## 4H-SiC, Vac_{C}-Vac_{C} pair, 4H polytype, charge -1, spin 1/2, on the quasi-cubic site of C and the quasi-cubic site of C, about C1 symmetry, nucleus: Si with 2 C at 2.14 to 2.16 Å and 3 Si at 2.33 to 2.45 Å, 3.91 Å from the atom with the most spin
HSE06 results
net spin on the atom (in its Voronoi cell): 0.023 electrons
net s spin on the atom (in its PAW sphere): 0.007 electrons
net d spin on the atom (in its PAW sphere): 0.002 electrons

## monoclinic HfO2, H_{i}-C_{O} pair, charge 0, spin 1/2, on the O site with 3 Hf at a mean 2.08 Å, about C1 symmetry, nucleus: Hf with 6 O at 2.08 to 2.21 Å, 1 C at 2.18 Å and 1 H at 2.24 Å, 2.18 Å from the atom with the most spin
r2SCAN on HSE06 geometries results
remark: this charge is never the stable one
net spin on the atom (in its Voronoi cell): 0.013 electrons

## alpha-quartz SiO2 [P3221], Mg on Si's site next to interstitial H, charge 0, spin 1/2, about C1 symmetry, nucleus: Si with 4 O at 1.61 Å, 1.61 Å from the atom with the most spin
r2SCAN on HSE06 geometries results
net spin on the atom (in its Voronoi cell): -0.002 electrons

## diamond cubic Si [Fd-3m], Cd on Si's site, charge 0, spin 1, about C3v symmetry, nucleus: Si with 4 Si at 2.35 to 2.36 Å, 3.71 Å from the atom with the most spin, mean of 3 alike
PBEsol on HSE06 geometries results
remark: the ground state is unsure
net spin on the atom (in its Voronoi cell): 0.022 electrons

## β-Si3N4, point defect Si_{i}, charge +1, spin 1/2, about S6 symmetry, nucleus: Si with 6 N at 2.51 to 2.53 Å and 6 Si at 2.84 to 2.85 Å, part of the defect and with the most spin
DD-PBE0 on HSE06 geometries results
net spin on the atom (in its Voronoi cell): 0.667 electrons